Calculated properties

Compound; Space group; Case; Functional; Mean NN distance [Å]; Slab thickness between the outermost nuclei [Å]; Shortest interatomic distance [Å]
Pb4S2SeTe(100) surface; C2/m; d_slab = 21.1 Å; r²SCAN; 2.883; 21.00; 2.599